TaNb3P2N2 [Cm]
functional: r2SCAN
mean interatomic distance between phosphorus and its 6 nearest neighbouring atoms: 2.473 Å
mean interatomic distance between nitrogen and its 6 nearest neighbouring atoms: 2.337 Å

TaNbAsP3 [P1]
functional: r2SCAN
mean interatomic distance between phosphorus and its 6 nearest neighbouring atoms: 2.637 Å

Co2AsPO8 [P-1]
functional: r2SCAN+D3(BJ)
mean interatomic distance between phosphorus and its 6 nearest neighbouring atoms: 1.739 Å